Calculated properties

Crystal; Symmetry; System; Method; Remark; Substitutional energy [eV]
SrPd₂SnAs; Cmme; Si substitutional on As (SiAs), 1 out of 6; r2SCAN; -; 0.33
Sr₂MgAg; Fm-3m; Cd substitutional on Mg (CdMg), 1 out of 8; PET-OMat-S (machine-learned potential); -; -0.64
InAlBP₃; Pmn2₁; Sn substitutional on In (SnIn), 1 out of 4; AM05; doubtful: it includes the strain energy of another functional's geometry; 0.76
Ba₂MgAl₃Ge₄; C222; Ga substitutional on Al (GaAl) (5-fold site), 1 out of 9; PBEsol; -; -0.03
Cd₅HgSe₆; R3; P substitutional on Se (PSe) (site 3 of 4), 1 out of 12; r2SCAN; -; 2.31
In₂PAs; R3m; S substitutional on P (SP) (site 1 of 4), 1 out of 12; HSE06; doubtful: it includes the strain energy of another functional's geometry; 0.33
β-strontium orthosilicate; P2₁/c; Ru substitutional on Sr (RuSr) (17-fold site), 1 out of 8; optB86b-vdW; doubtful: it includes the strain energy of another functional's geometry; 9.13
wurtzite ZnS; P63mc; Pt substituting for Zn, 1 in 18; r2SCAN; -; 3.26
CuPd₆AuSn₄; P-3m1; Ag substitutional on Au (AgAu), 1 out of 4; r2SCAN+SOC; doubtful: it includes the strain energy of another functional's geometry; -0.08
BaSb2P; C2/m; Rb substituting for Ba, 1 in 8; GAM; -; 0.96
Sc4Ir7Ge6; Im-3m; Ga substituting for Ge, 1 in 12; r2SCAN; -; 0.14
Cu₂CoCrO₄; C2/m; Cl substitutional on O (ClO) (next to 3 Co and 1 Cu), 1 out of 16; PBEsol; -; 3.27
AuCu2InSn4; P-3m1; Pd substituting for Cu, 1 in 8; PBEsol; -; -1.11
strontium aluminum niobate; Fm-3m; Pt substitutional on Nb (PtNb), 1 out of 4; HSE06; doubtful: it includes the strain energy of another functional's geometry; 10.34
NbMo₃Se₆Te₂; P3m1; P substitutional on Te (PTe) (site 1 of 2), 1 out of 8; r2SCAN+rVV10; -; 0.47
YScPd; Pnma; Au substitutional on Pd (AuPd), 1 out of 8; r2SCAN+rVV10; doubtful: it includes the strain energy of another functional's geometry; -0.21